crystal, space group, system, method, remark, result
Y2Rh3In, P-3m1, -, r2SCAN meta-GGA, -, "r2SCAN square-wire resistivity ρ (w = 8 nm, T = 300 K, any SOC correction included) 53.4 micro-ohm cm; electron transport relaxation time τ_tr at 300 K (Drude model, r2SCAN, incl. any SOC correction) 29.8 fs; phonon contribution to the resistivity at 77 K from Ziman's formula with the r2SCAN functional and any spin-orbit coupling (SOC) correction 3.44 micro-ohm cm; Drude plasma energy at the r2SCAN level, with any correction for the spin-orbit interaction 2.96 eV; temperature coefficient of resistivity (TCR) due to electron-phonon scattering at 300 K 0.351 % per K; resistivity along the most resistive direction divided by that along the least resistive (r²SCAN, any spin-orbit correction included) 1.00"
NaCaMgFeSi₄O₁₂, C2, -, "HSE06, on the structure from r2SCAN+U", -, high-frequency dielectric constant 2.96
La₃CdO, Pm-3m, spin-orbit: if heavy, r2SCAN meta-GGA, -, "r2SCAN square-wire resistivity ρ (w = 8 nm, T = 300 K, any SOC correction included) 40.5 micro-ohm cm"
YNiGe, Pnma, -, first-order quasi-harmonic phonons in HSE06 (with r2SCAN's k-mesh correction), -, mean atomic volume at 300 K from the HSE06 hybrid functional with lattice vibrations included 17.82 Å3/atom; degree of cancellation of the positive part of the thermal expansion by negative-γ phonon modes at 300 K with the HSE06 hybrid functional 0.00 %
ordered Cd₀.₅Zn₀.₅Te₀.₂₅Se₀.₇₅, C2, (30-1) slab, r2SCAN+rVV10, -, E_vac − E_VBM 5.76 eV
CuFeO3, R-3, "gap: HSE06, wavelength: 193, thickness: 500", r2SCAN+U with independent particles and HSE06's gap, -, spread in the absorption edge across light polarizations 0.03 eV; linear absorption coefficient at a wavelength of 193 nm 102.26 per μm; theoretical maximum solar cell efficiency for a film 500 nm thick 25.1 %; IPA optical dielectric constant 9.92
Ba₃ZnTiWO₉, P6₃mc, -, r2SCANh, -, calculated smallest direct gap 4.24 eV; calculated band gap with SOC 4.15 eV; D_calc 6.87 g/cm³; energy relative to the most stable decomposition products 8 meV/atom
GaSi₃C₃N, Pm, (013) slab, r2SCAN meta-GGA, -, surface energy γ 2.63 J m-2
cubic BAs, F-43m, -, "r2SCAN with the gap of HSE06, with independent particles", -, Im(ñ) of the film at 365 nm 0.00; 365 nm refractive index (RI) of the film 3.41
Y₂CTe, R-3m, temperature: 300, r2SCAN meta-GGA, "without scattering by electrons; metallic, and in good metals electrons carry most of the heat; the lattice part leaves out scattering by electrons, so may be too high", "max. principal κ_L (300 K, BTE, r2SCAN) 7.36 W m-1 K-1; isotopically pure average lattice thermal conductivity at 300 K (r2SCAN, BTE) 6.15 W m-1 K-1; a-axis lattice thermal conductivity at 300 K (r2SCAN, phonon BTE) 5.39 W m-1 K-1; BTE-calculated b-direction phonon thermal conductivity κ_ph at 300 K in r2SCAN 5.39 W m-1 K-1; c-axis lattice thermal conductivity at 300 K from the Boltzmann transport equation with r2SCAN 7.36 W m-1 K-1"
Y2SiH, Cmcm, -, r2SCAN meta-GGA, -, formation enthalpy -0.72 eV per atom
Cu₂SiSe₃, Cc, -, r2SCAN+rVV10, -, calculated E_gap 0.72 eV
Sc₃Rh₄Al, P4/mmm, -, r2SCAN meta-GGA, -, bulk modulus K 164 GPa
Sr4PtCu3, Pmm2, -, r2SCAN meta-GGA, -, atomic volume 27.8 Å3/atom
Sc₆CAs₂, P2₁/c, -, r2SCAN meta-GGA, -, net spin moment 0.18 μB/atom
RbLiMoO₄, Cc, -, r2SCAN+rVV10, -, D_calc 3.35 g/cm³; energy relative to the most stable decomposition products -2 meV/atom; cohesive energy per atom 5.15 eV per atom
magnetoplumbite-type BaGa₁₂O₁₉, -, -, r2SCAN+rVV10, -, atomic volume 10.4 Å3/atom
In₄PbBi₃, I4/mcm, (310) slab, r2SCAN meta-GGA, -, surface energy γ 0.34 J m-2
defect chalcopyrite ZnGa₂Te₄, -, temperature: 600, Boltzmann equation in r2SCAN+rVV10, -, "r2SCAN BTE lattice thermal conductivity at 600 K, averaged over x, y and z 2.64 W m-1 K-1; lowest directional κ_L at 600 K (r2SCAN, phonon BTE) 2.55 W m-1 K-1; anisotropy factor κ_lat(max)/κ_lat(min) at T = 600 K from the BTE with the r2SCAN meta-GGA 1.10; mean relative phonon linewidth at 600 K (BTE, r2SCAN) 2.22 %"
Lu₂In, P6₃/mmc, -, r2SCAN meta-GGA, -, formation enthalpy -0.41 eV per atom
TlMn₂Cl₆, P-31m, -, r2SCAN+U+rVV10, -, bulk modulus K 36 GPa
BeCdSi₂Sb₄, I-4, (103) slab, r2SCAN meta-GGA, may be polar, surface energy γ 0.64 J m-2
CuIn2Se4, I-4, -, r2SCAN+rVV10, -, atomic volume 25.7 Å3/atom
CuAu-type NiPt, -, (001) slab, r2SCAN+rVV10, -, work function 4.31 eV
YRh₅, P6/mmm, -, r2SCAN meta-GGA, -, formation enthalpy -0.32 eV per atom
La₄Ce₇O₂₀, P-1, -, r2SCAN meta-GGA, without LO-TO splitting, ω_max(Γ) 588 1/cm
Dy₂O₃, Ia-3, -, r2SCAN+rVV10, 4f moments left out, net spin moment 0.00 μB/atom
Mn₂SiO₄, I-42d, -, HSE06 hybrid DFT, -, calculated smallest direct gap 4.20 eV
Y4P3S, R-3m, -, r2SCAN+rVV10, -, atomic volume 22.3 Å3/atom
NiGeO3, R-3, -, Boltzmann equation in r2SCAN+U, -, κ_C/(κ_P + κ_C) at T = 300 K (r2SCAN+U phonon BTE) 1.64 %; r2SCAN+U BTE mode-averaged phonon linewidth normalized by frequency at 300 K 1.24 %
ordered CaHg₀.₅Zn₀.₅S₂, I-42m, -, r2SCAN+rVV10, -, shear modulus of elasticity 6 GPa; Young's modulus of elasticity 19 GPa
ordered GaSb₀.₅P₀.₅, I-42d, -, perturbation theory (r2SCAN), -, electronic relative permittivity ε_el provided to AMSET 12.1